Calculated properties

DFT-PBEsol run on orthorhombic TiTe(001) surface in No. 62, 10.0 Å thick layer finished: surface energy = 1.11 J/m2
DFT-r2SCAN run on tetragonal NiCu₄(110) surface in No. 87, 7.9 Å thick layer finished: surface energy = 2.01 J/m2
MACE-MPA-0 (machine-learned potential) run on monoclinic NaMn₃O₆(010) surface in No. 12, 4.2 Å thick layer finished: surface energy = 1.17 J/m2
SG4 run on orthorhombic La₂Rh₂Ga(110) surface in No. 64, 10.1 Å thick layer (remark: doubtful: it includes the strain energy of another functional's geometry) finished: surface energy = 1.29 J/m2